DFT results

- intermetallic Ti2PtCuIn2 in P-6m2: rSCAN enthalpy of formation -0.4 eV/atom
- Sc4BiSb3Te4 in I4mm: r2SCAN meta-GGA enthalpy of formation -0.9 eV/atom